First-principles data

r2SCAN gives substitutional W on the Sc sublattice at the L12 Al₃Sc Σ11[11̄0](113) STGB (one solute per 1.11 nm² of GB, occupying the Sc site that is most compressed) (remark: not checked against measurements) a solute binding energy relative to a substitutional site in bulk Al₃Sc, negative if bound of -0.26 eV.
r2SCAN predicts that an atom of titanium replacing scandium at the coincidence interface joining the (111) face of Al₃Sc to the (0001) face of ruthenium (most open Sc lattice site, one substitutional solute per 0.87 nm² of interface, 3:13 surface-cell coincidence, 16.1° rotation between lattices, Ru strain 2.7% / 2.7%) (remark: not checked against measurements; an idealized interface, with no sites tried inside the Ru) has a solute binding energy relative to a substitutional site in bulk Al₃Sc, negative if bound of -0.01 eV.